r²SCAN+rVV10 run on trigonal UP₂O₆F₂ [P3̄m1, #164] finished: geometric thickness of one layer (without vdW radii) = 6.42 Å, basal spacing of the crystal = 5.16 Å, d_min (interlayer, atom to atom) = 2.99 Å
r²SCAN+rVV10 run on orthorhombic Y₃ZnC₃ [Pmma, #51] finished: geometric thickness of one layer (without vdW radii) = 9.93 Å, basal spacing of the crystal = 9.93 Å, d_min (interlayer, atom to atom) = 3.24 Å